First-principles data

PBEsol (partly with r2SCAN force constants) + T-matrix and Boltzmann transport gives a Bi-on-Mg substitution in rock-salt MgO (charge +3, no free-carrier scattering, 1e20 defects/cm³) (remark: the same calculation in r2SCAN missed its lab check on dopants that give free carriers; the defect's scattering is probably a little low) a κ$_{L}$ reduction at room temperature of 41 % and an increase in thermal resistivity at room temperature of 13 m K/kW.